compound, space group, system, theory, remark, result
Pb2HgO2Cl2, C2/m, -, DFT (PBEsol), -, volume per atom 21.6 Å³/atom
K3RbAl4As4O2, P1, -, mBEEF, doubtful: it includes the strain energy of another functional's geometry, heat of formation -1.33 eV atom⁻¹
ScVFe2, P4/mmm, -, PBEsol+SOC, -, density of states N(E) averaged over approximately EF ± 0.2 eV 0.633 states/eV per atom
Ag3In5, Pmm2, "neutral missing In atom (site 3 of 5), 32-atom cell, In-rich growth conditions", DFT (PBEsol), -, E_form 0.32 eV
HfTa5Ir10, P2/m, -, BEEF-vdW, -, density of states N(E) averaged over approximately EF ± 0.4 eV 0.612 states/eV per atom
CuSn4, Ccce, -, DFT (r2SCAN), -, heat of formation 0.13 eV atom⁻¹
gallium monoxide, Imm2, "(110) facet, slab thickness = 5.8 Å", r2SCAN+rVV10, -, work function 5.27 eV
AcZn2PN4, I-42m, "neutral missing P atom, simulation box of 32 atoms", PBEsol+SOC, -, net μ_spin per cell 4.954 Bohr magnetons; largest atomic spin magnetic moment 0.610 Bohr magnetons; maximum absolute m_orb over all atomic sites 0.006 Bohr magnetons
MgLaYAg, P4mm, "Zn substituting for Mg, 1 in 8", DFT (r2SCAN), -, substitution energy E_sub -0.46 eV
CaNiRuGe2, I-4m2, -, optB86b-vdW, doubtful: it includes the strain energy of another functional's geometry, heat of formation -0.54 eV atom⁻¹
Ti2Al, P-62m, "neutral missing Ti atom (next to 6 Al and 6 Ti), simulation box of 36 atoms", DFT (PBEsol), -, density of states N(E) averaged over approximately EF ± 0.4 eV 0.982 states/eV per atom
ZrTiCo2Ge2, Cm, -, DFT (PBEsol), -, density of states N(E) averaged over approximately EF ± 0.4 eV 0.799 states/eV per atom; alloy formation enthalpy from the P63mc parent compounds TiCoGe and ZrCoGe -3.563 meV per atom
Cr2TeO6, P42/mnm, "(001) surface, 18.3 Å film", MGGAC, -, largest atomic spin magnetic moment 2.874 Bohr magnetons
MoNi5, P-62m, "W substituting for Mo, 1 in 6", OFR2, doubtful: it includes the strain energy of another functional's geometry, substitution energy E_sub -0.09 eV
Mg14InBi, P4/mmm, "neutral missing Mg atom (site 5 of 5), 32-atom supercell, elemental reference states", PET-OMAD-S (machine-learned potential), -, E_form 0.66 eV
NbGaF6, -, "(001) film, about 13 Å thick (on the ordered crystal's own axes), with Cl for the outermost F", hybrid DFT (HSE06), -, calculated minimum direct band gap 3.755 eV
Ga3Al3N5As, P3m1, -, r2SCAN+SOC, -, density of states N(E) averaged over approximately EF ± 0.4 eV 0.113 states/eV per atom
Ba5InAl5, P-6m2, "neutral Ba vacancy (5-fold site), 33-atom cell, from the pure elements", DFT (LDA), doubtful: it includes the strain energy of another functional's geometry, E_form 2.39 eV
tetragonal perovskite strontium hafnate, -, "Ir replacing Sr, sublattice concentration 1/6", PBEsol+SOC, "doubtful: the moment doesn't fit the electron count, so bands are partly filled on this k-mesh", net μ_spin per cell 2.554 Bohr magnetons; largest atomic spin magnetic moment 1.925 Bohr magnetons; maximum absolute m_orb over all atomic sites 1.005 Bohr magnetons
Ge3Si6C, Imm2, -, r2SCAN+SOC, "doubtful: the average over energy may be far from the value at the Fermi level itself, and can even change the other way", density of states N(E) averaged over approximately EF ± 0.4 eV 0.051 states/eV per atom
Pd6Au4MgAl, Amm2, -, DFT (PBEsol), -, volume per atom 15.4 Å³/atom
TiTaAlN, P-6m2, "(11-20) surface, 4.5 Å film", DFT (r2SCAN), -, ⟨dNN⟩ 2.195 angstrom; extent of the slab's atomic coordinates along the surface normal 2.977 angstrom; shortest interatomic distance 1.940 angstrom
SrMgCu2Si2, P-3m1, "neutral interstitial H atom, 24-atom supercell, elemental reference states", r2SCAN-L, doubtful: it includes the strain energy of another functional's geometry, E_form -0.33 eV
Sb6STe8, Cm, -, B3LYP, -, calculated widest gap in the density of states around EF 1.077 eV; calculated energy separation between the highest filled and lowest empty states 1.077 eV
ZnMoF6, -, "Nb replacing Mo in a sheet, sublattice concentration 1/4", hybrid DFT (HSE06), -, ionisation energy 6.00 eV
Mg2La, P63/mmc, -, rMS-RPBEl, -, density of states N(E) averaged over approximately EF ± 0.4 eV 1.043 states/eV per atom
SrLaAgSTe2, Cmcm, "As substituting for Te, 1 in 12", hybrid DFT (HSE06), -, calculated energy separation between the highest filled and lowest empty states 0.000 eV
Sr4N2HBr, R-3m, "O replacing N, sublattice concentration 1/8", hybrid DFT (HSE06), doubtful: it includes the strain energy of another functional's geometry, substitution energy E_sub -2.77 eV
YPt2In, P21/m, "(010) facet, slab thickness = 8.7 Å", r2SCAN+SOC, -, work function 4.13 eV
BaAuO2, R-3m, -, DFT (PBEsol), doubtful: two programs disagree under PBEsol, heat of formation -1.44 eV atom⁻¹
SrZn2InGa, I4mm, "(100) facet, slab thickness = 4.4 Å", BEEF-vdW, -, work function 3.60 eV
TaNb2WSe8, Imm2, "neutral W-on-Nb antisite, 24-atom supercell, elemental reference states", vdW-DF, doubtful: it includes the strain energy of another functional's geometry, E_form 1.06 eV